Ir(C5H5)(cyclo[CCH2CH2CHCHCH2CH2CH]) on Ir(100)
functional: rev-vdW-DF2
remark: an adsorbate's ring lies on the surface, and has nearly left its metal
shortest bond from adsorbate Ir to surface Ir: 2.66 Å
minimum bond length from adsorbed-species carbon to surface iridium: 2.06 Å
longest C-C bond length in the adsorbate: 1.54 Å
longest iridium-carbon bond length in the adsorbate: 2.23 Å